* a-In-Ga-O (cation ratio In:Ga = 2:1), In atom (neighbours O at 2.11, 2.17, 2.23, 2.26, 2.38 and 2.61 Å; H at 1.86 Å; nearest metal Ga at 3.00 Å; 1.86 Å from the defect) at an O vacancy with one H 2.6 Å away (charge -1; as H on metal; the missing O was bonded to 2 In and 1 Ga; the metals nearest to the vacant site are In at 1.4 Å, In at 1.9 Å, Ga at 2.2 Å, In at 3.4 Å and In at 3.4 Å): r2SCAN ΔSCF (remark: not checked against measurements; a learned potential made the glass; metals trap two of the electrons, and in HSE06 such forms are almost never as stable as charge +1; without the cell's charged background, about 0.2 eV higher per unit of positive charge) core-electron binding energy shift ΔCEBE of In 3d from the In mean in the defect-free film -0.42 eV
* an O vacancy near the interface of orthorhombic HfO2(100) on amorphous SiO2, 4.6 Å into the amorphous SiO2 from interface 2, at a site bonded to 2 Si, Fermi level at the VBM of orthorhombic HfO2, against O2 molecules: DFT-HSE06 (remark: one site in one model; not converged with the cell's size; not checked against measurements) formation energy (q = +2) 0.83 eV
* α-Al2O3(0001) (hydroxylated, bridging OH: 15.3 nm⁻²), band of the O-H stretch of hydrogen-bonded OH bonded to two Al (the higher in wavenumber of 2 such; 2 modes per cell) at the reacting site after the step O-H* + MoOCl4 → O-MoOCl3* + HCl, cell area 1.4 nm²: rev-vdW-DF2 (remark: not checked against measurements; the product may have lower forms) integrated IR absorption intensity per cell, polarised along the surface normal 120 km/mol
* unsupported (001) slab of rutile TiO2 (space group P42/mnm) containing 10 cation layers, 2×2 cell of 84 Å² with 2 (O → 2 Cl) exchanges per face: r2SCAN+rVV10 (remark: not checked against measurements) effective CN in cation plane 1, numbered from the surface inward and averaged over both faces 4.4, effective CN in cation plane 2, numbered from the surface inward and averaged over both faces 4.5, effective CN in cation plane 3, numbered from the surface inward and averaged over both faces 5.6, effective CN in cation plane 4, numbered from the surface inward and averaged over both faces 5.7, effective CN in cation plane 5, numbered from the surface inward and averaged over both faces 5.8
* interstitial H in amorphous InGaZnO4 of low density (5.24 g/cm³), 168-atom sample no. 1: DD-PBE0 + transition-state theory with r2SCAN prefactors (remark: a learned potential made the glass; the activation energy is too high, to judge by measurements) log10 D (cm²/s) at 100 °C, EF at the CBM, with trapping in charge state -1 -29.4, log10 D (cm²/s) at 200 °C, EF at the CBM, with trapping in charge state -1 -23.3, log10 D (cm²/s) at 300 °C, EF at the CBM, with trapping in charge state -1 -19.4, log10 D (cm²/s) at 400 °C, EF at the CBM, with trapping in charge state -1 -16.6
* transition state for the gas-phase protolysis reaction WOF4 + CH3SH → WO(CH3S)F3 + HF, reaction path with spin multiplicity 1: ωB97X-D3(BJ) r(W–F) for the bond being broken 2.18 Å, bond order (Mayer) of the W–F bond undergoing cleavage 0.42, r(H–S) for the bond being broken 1.56 Å, bond order (Mayer) of the H–S bond undergoing cleavage 0.58, forming W–S bond length 2.51 Å, Mayer bond index for the forming W-S bond 0.74
* HfOF2 (amorphous), ligand transfer F* + AlCl(CH3)2 → Cl* + AlF(CH3)2, which hands Cl to a top Hf atom (originally bonded to 6 F), 1.39 nm² surface cell: RPBE//r2SCAN+rVV10 (remark: not checked against measurements; one site of one small amorphous model) adsorption energy of the reactant in the initial state, negative when bound -0.46 eV, energy change of reaction, separated reactants to products after desorption 0.09 eV, energy of the adsorbed product state with respect to the separated reactants -0.52 eV, desorption energy of the product molecule 0.61 eV
* gaseous Fe(cod), name: (1,5-cyclooctadiene)iron: PBE0-D3(BJ)//ωB97X-D3(BJ) (remark: not checked against measurements; a ground state's spin is unsure; more diffuse functions might bind the anion more) EA (adiabatic) 0.22 eV, VDE (anion) 0.28 eV
* S diffusion in Ir toward the stepped (211) surface, initial state: most stable subsurface site down to 2.15 Å, final state: most stable surface site, 1.4 S atoms nm⁻²: BEEF-vdW + harmonic transition-state theory on rescaled rev-vdW-DF2 geometries and vibrations (remark: not checked against measurements; a host atom moved far off its site; the saddle leads to a state with a displaced host atom) log₁₀(k/s⁻¹) at 200 °C 12.0, log₁₀(k/s⁻¹) at 300 °C 12.2, log₁₀(k/s⁻¹) at 400 °C 12.3
* dissociation of adsorbed CH3CH2OH into adsorbed CH3CH2O and H on CH2CHCH2-precovered Mo(110) (2.7 CH2CHCH2 per nm²), surface cell area 1.12 nm²: RPBE//rev-vdW-DF2 reverse activation energy relative to the separately adsorbed products 1.64 eV, ΔEa,app (covered − clean), with gas-phase reference states 0.38 eV
* amorphous In-Ga oxide (In:Ga = 1:5), Ga atom (bonded to 5 O at 1.82 to 2.25 Å), defect-free, quenched sample 6: r2SCAN with semicore states (remark: such values missed their lab check; a learned potential made the glass) ⁷¹Ga quadrupolar coupling constant C_Q 27.8 MHz
* near-interfacial Ga_i defect in an a-Al2O3/a-InGaZn4O7 stack, 1.0 Å from interface 1 on the a-InGaZn4O7 side, q = +3: 5 O neighbours, q = +1: 3 O + 1 Zn neighbours: HISS (remark: one site in one model; includes a wider rearrangement of the stack; the defect moves or rebonds away from this site; the same calculation in HSE06 missed its lab check) effective correlation energy U_eff at charge state +2 -1.83 eV
* A-type La2O3, N replacing O paired with N replacing O, +3 charge state, O site with CN = 4, C2h symmetry: PBEsol at r2SCAN's lattice bond length r(N–N) in the defect center 1.183 Å
* Si, Se substitutional paired with a Pt substitutional, charge +1, spin 1/2, about C1 symmetry, nucleus: Pt with 3 Si at 2.32 to 2.34 Å and 1 Se at 2.52 Å, part of the defect and with the most spin: r2SCAN on HSE06 geometries (remark: transition-metal guests' couplings missed their lab check; sensitive to the k-mesh; much of the isotropic part may be the PAW potential's error; rough, as it's sensitive to the k-mesh; the orbital term is left out, and may be large; in a test radical the isotropic part was over 25% off the all-electron value) isotropic ¹⁹⁵Pt hyperfine coupling constant A_iso -396 MHz
* vapor-phase SiHCl insertion into a bond of ScBr3 producing Sc(SiHBrCl)Br2: CCSD(T)//ωB97X-D3(BJ) (remark: the same calculation in ωB97M-V missed its lab check on transition metals' reaction enthalpies; a species has a lower isomer; the bond is only partly broken in the product) ΔrH(298 K) -133.6 kJ mol⁻¹
* pristine Cu(111), C atom (bonded to 2 F, and to 2 Cu of the surface) of intact adsorbed CF2, θ = 1.14 nm⁻²: PBEsol ΔSCF on r2SCAN+rVV10 geometries (remark: its lab check passed, but had no case like this) C 1s BE (vs. EF, one-point calibration to experiment) 286.60 eV
* a-Ga-Zn-O (cation ratio Ga:Zn = 1:1), O atom (of a hydroxyl; neighbours Ga at 1.88 Å (which has 4 O), Zn at 1.94 Å (4 O); H at 0.981 Å; 0.98 Å from the defect) at interstitial H (charge +1; as a hydroxyl; nearest metals Zn at 2.3 Å, Zn at 2.3 Å, Ga at 2.4 Å, Zn at 2.5 Å and Ga at 3.0 Å): HSE06 on r2SCAN geometries (remark: such values missed their lab check; a learned potential made the glass) ¹⁷O C_Q 6.58 MHz, electric-field-gradient (EFG) asymmetry η 0.73
* O substituted for the threefold N of a dangling bond backed by two Si and one Ga, near the interface of Si3N4 with the polar faces of Al0.25Ga0.75N, 1.4 Å deep in a-Si3N4 beyond interface no. 1 (metal-polar Al0.25Ga0.75N(0001)): HISS (remark: one site in one model; a metastable level in HSE06; the defect moves or rebonds away from this site; the carrier is trapped on other atoms nearby; the same calculation in HSE06 missed its lab check) Fermi level position above the Al0.25Ga0.75N VBM where the stable charge state changes between +1 and 0 1.41 eV
* Ge in Fd-3m, P_Ge at the 90° Shockley partial, Burgers vector 1/6⟨112⟩, line along ⟨110⟩, glide plane (111), core structure: glide set, with the single-period reconstruction, one defect per 16.1 Å of line: DFT-r2SCAN (remark: this method missed its lab check in Si) dislocation binding energy with the Fermi level at the middle of the band gap, positive if attractive, defect charge +1 in the bulk and -1 at the dislocation core 0.48 eV, segregation energy to the dislocation for charge state +1, sign chosen so that positive means attraction 0.39 eV
* reaction hfac* → CF3CCHC(CF3)O* + O* on Al/Cu-terminated θ-CuAl2(101), hfac: hexafluoroacetylacetonate: r2SCAN+rVV10//rev-vdW-DF2 (remark: the same calculation in rev-vdW-DF2 missed its lab check; the surface itself rearranges; further bonds break past the saddle) Ea from the adsorbed reactant 0.51 eV
* the aqueous half-reaction [VOCl2(H2O)3] + e⁻ ⇌ [VCl2(OH)2(H2O)2]⁻: ωB97M-V/SMD//B3LYP-D4 with 12 explicit outer waters (remark: the method's mean absolute error on like measurements is 0.19 V) standard potential E° vs. SHE 0.32 V
* V-substituted 2H-WSe2 (P63/mmc, 12.5% of the W sublattice, 2.0×10²¹ dopants/cm³), layered bulk, neutral dopants in a periodic supercell, undoped r2SCAN+rVV10 lattice parameters, without SOC: r2SCAN on r2SCAN+rVV10 geometries (remark: not checked against measurements) V d-band center (majority spin, in the conduction band) relative to the valence band maximum 1.53 eV, minimum energy of the spin-majority V d level in the CB, measured from the valence band maximum 0.87 eV, top of the majority-spin V d level in the conduction band above the valence band edge 2.56 eV, filling of the majority-spin V d level in the conduction band 0.0 %, localization on V of the majority-spin V d level in the CB 46 %
* Bi1 Sb1 Te3 in P2/m, Ti replacing Sb, chemically ordered alloy: r2SCAN+rVV10 with HSE06 band edges (remark: an unsure finite-size correction; spin-orbit coupling matters here, and is left out; less sure for a partly filled d or f shell; this method missed its lab check) charge-state transition level (1+/0) referenced to the VBM 0.37 eV, charge-state transition level (1+/0) under the CBM 0.24 eV
* La/V co-substituted Pca2₁ HfO2 (La on 3.12% of cation sites, V on 3.12% of cation sites), at zero stress, one Hf30LaVO64 SQS realization, spatially uniform switching, roles of polar and spacer layers exchanged: DFT-r2SCAN (remark: not checked against measurements; another path to the same state is lower) transition-state energy for polarization switching, relative to the initial polar state 42.1 meV per formula unit
* alpha-As2Te3, Rh replacing As, 4i site, CN = 6 (Te), mean d = 2.87 Å: DD-RSH-CAM (remark: this charge state isn't settled) r_min(Rh–Te), charge state q = 0 2.62 Å, magnitude of the Rh displacement from its lattice site for defect charge 0 0.15 Å
* hydroxylated (101) face of α-cristobalite SiO2 with 4.9 OH nm⁻² present as single silanols, band of the wag of CH2 bonded to C and N (mixed with the umbrella of CH3 bonded to C; 4 modes per cell) at the reacting site after the step O-H* + Hf(NEt2)4 → O-Hf(NEt2)3* + HNEt2, cell area 1.6 nm²: r2SCAN+rVV10 (remark: such values missed their lab check in r2SCAN+rVV10; the product may have lower forms) lowest harmonic frequency in the band 1359 cm⁻¹, max. harmonic freq. in the band 1401 cm⁻¹
* amorphous In-Ga-Zn oxide (In:Ga:Zn = 1:2:1), O atom (bonded to 1 In, 1 Ga and 2 Zn; 2.63 Å from the defect) at an O vacancy (charge 0; the missing O was bonded to 2 In and 1 Ga; nearest metals Zn at 1.5 Å, Ga at 1.8 Å, In at 2.2 Å, In at 2.4 Å and In at 3.7 Å): HSE06 on r2SCAN geometries (remark: such values missed their lab check; a learned potential made the glass) ¹⁷O C_Q -4.95 MHz
* (0001) face of 4H-SiC with one hydrogen atom bonded to every surface silicon atom, etch step (*C)2SiH2 + H(g) → (*C)SiH3 + *C• (H• breaking the Si-C back bond, from the Si side; once the site has reacted with 1 H2), 0.98 nm² surface cell: HSE06-D3(BJ)//r2SCAN+rVV10 (remark: on the hexagonally stacked one of this polytype's two terraces) calculated bandgap of the thin slab with surface states in the adsorbed-product configuration 2.31 eV
* pristine Ta(110), surface Ta atom (bonded to 10 Ta, and to W and Cl of the adsorbate; 0.1 Å below the adsorbate-free surface's top heavy atom) beside the adsorbed product of the step WCl4* → WCl3* + Cl* (earlier: WCl5 dissociates at its bond to Cl), θ = 0.81 nm⁻²: r2SCAN on r2SCAN+rVV10 geometries (remark: the product may have lower forms) Q_Bader of Ta (ground state) 0.20 e, Bader charge of Ta with the core hole (hole charge included) -0.54 e
* amorphous HfO2 sandwiched between TiN(001) electrodes, Ti atom (bonded to 5 N at 2.03 to 2.12 Å and 1 O at 2.21 Å; bonded to the added O; 4.2 Å into the electrode from the electrode's outer plane) at O on N's site (4.2 Å into the electrode from the electrode's outer plane) in a stack: LAK ΔSCF on r2SCAN geometries (remark: atoms' shifts narrowly missed their lab check; one small model of the interface; the stack has a lower, rebuilt form) Fermi-level-referenced Ti 2p3/2 binding energy (calibrated with one measured line) 454.97 eV, shift in the titanium 2p binding energy from its average in the interior of the electrode in the structure without the defect -0.08 eV
* In2O3 in the amorphous state, In atom (with a share of the trapped electrons; neighbours O at 2.18, 2.25, 2.25 and 2.26 Å; nearest metal In at 3.08 Å; 1.91 Å from the defect) at an O vacancy with one H 3.8 Å away (charge -1; as H on metal; the missing O was bonded to 3 In; the metals nearest to the vacant site are In at 1.8 Å, In at 1.9 Å, In at 2.2 Å, In at 3.5 Å and In at 3.5 Å): HSE06 ΔSCF on r2SCAN geometries (remark: not checked against measurements; a learned potential made the glass; it may ionize in a larger cell; metals trap two of the electrons, and in HSE06 such forms are almost never as stable as charge +1; without the cell's charged background, about 0.2 eV higher per unit of positive charge) core-electron binding energy shift ΔCEBE of In 3d from the In mean in the defect-free film -0.59 eV
* clean wurtzite ZnO(10-10) surface, reaction AlMe2(OiPr) → AlMe(OiPr)* + Me* (dissociative adsorption), 1.34 nm² surface cell: r2SCAN+rVV10 (remark: not checked against measurements) ΔE_ads before reaction (negative if bound) -3.25 eV, energy change on going from the separated reactants to the product -3.65 eV